{"compound": "low-density a-InGaZnO4 (ρ = 5.24 g/cm³)", "system": "O atom (bonded to 2 In and 1 Ga; to 3 In and 1 Ga without the defect; 3.40 Å from the defect) at an O vacancy (charge +2; the missing O was bonded to 1 In, 2 Ga and 1 Zn; nearest metals Ga at 1.9 Å, Ga at 2.0 Å, Zn at 2.1 Å, In at 2.5 Å and Zn at 3.7 Å)", "method": "r2SCAN", "remark": "not checked against measurements; a learned potential made the glass; includes a lasting rearrangement of the glass; without the cell's charged background, about 0.2 eV higher per unit of positive charge; with the core hole its sign may differ", "O 1s BE shift (initial state only) vs. mean O BE of the defect-free film [eV]": 0.27, "O 1s BE shift (initial state only, same atom, defective minus pristine) [eV]": 0.17}